Calculated properties

When Rh3Cu2Pd [P-62m] is calculated with revPBE (remark: doubtful: it includes the strain energy of another functional's geometry), the energy of mixing from RhCu and RhPd in the P-6m2 structure is -8.442 meV/atom.
When Rh3CuPd2 [P-62m] is calculated with revPBE (remark: doubtful: it includes the strain energy of another functional's geometry), the energy of mixing from RhCu and RhPd in the P-6m2 structure is -7.084 meV/atom.